Computed values

formula, system, theory, Ru Bader charge (ground state) [e], "Ru Bader charge (core-hole state, incl. hole charge) [e]"
O(2×2)/Ru(0001) surface with hcp-site O at 1/4 ML coverage, "surface Ru atom (bonded to 9 Ru, and to C and O of the adsorbate; 1.2 Å below the adsorbate-free surface's top heavy atom; one of 3 alike) beside intact adsorbed Co(CO)3(NO), coverage = 0.99/nm2", r2SCAN on r2SCAN+rVV10 geometries, 0.19, -0.13